DFT results

intermetallic AuAg2Sn (space group P-6m2, #187) by r²SCAN -> volume per atom 19.5 A^3/atom